Compound  Space group  Case  Functional  Remark  Result
Pd-Au-Ag compound PdAu$_{2}$Ag$_{5}$  Pbam, #55  neutral Pd-on-Au antisite defect (Pd$_{\mathrm{Au}}$), 32-atom host supercell  r2SCAN  -  DOS near E$_{F}$ (about ±0.4 eV) 0.270 states/eV per atom
hafnium vanadium germanide HfVGe  P4/nmm, #129  (001) facet, t$_{film}$ = 21.6 Å  WC  doubtful: it includes the strain energy of another functional's geometry  surface formation energy 2.36 J/m²
CaRh2  Fd-3m  -  PBEsol  -  DOS near E$_{F}$ (about ±0.4 eV) 1.109 states/eV per atom
calcium silver germanide CaAgGe$_{2}$  P2$_{1}$/m, #11  (010) facet, t$_{film}$ = 4.2 Å  LDA  -  work function φ 4.26 eV
Sr5Ag2In  Fmmm  -  r2SCAN+D4  -  DOS near E$_{F}$ (about ±0.4 eV) 0.729 states/eV per atom
Mn-Fe-Al compound MnFeAl$_{2}$  Cmcm, #63  neutral Fe vacancy (V$_{\mathrm{Fe}}$), 32-atom host supercell  PBEsol+DMFT  -  largest screened d-shell local moment in the paramagnetic phase 2.233 μ_B; highest instantaneous on-site magnetic moment of the d electrons 2.683 μ_B
Sc6Ru5  Immm  -  HSE06  -  DOS near E$_{F}$ (about ±0.4 eV) 0.423 states/eV per atom
Y-Pd-Sn compound YPd$_{2}$Sn  Fm-3m, #225  (110) facet, t$_{film}$ = 7.1 Å  WC  -  surface formation energy 1.24 J/m²
As1 Ca1 N1  P2$_{1}$/m, #11  neutral N vacancy (V$_{\mathrm{N}}$), 48-atom supercell, referenced to the pure elements  SG4  -  E$_{f}$ 0.52 eV
As2 In6 N3 P1  P3m1, #156  Zn on the In site (Zn$_{\mathrm{In}}$) (site 1 of 6), site fraction 1/18  PBEsol  -  DOS near E$_{F}$ (about ±0.4 eV) 0.158 states/eV per atom
La2Sc2Sb2P  I4/mmm  (100) surface, 7.2 Å film  r2SCAN  -  work function φ 3.24 eV
RuSe2  Pa-3  -  HSE06@PBE  -  calculated E$_{g}$^dir 1.305 eV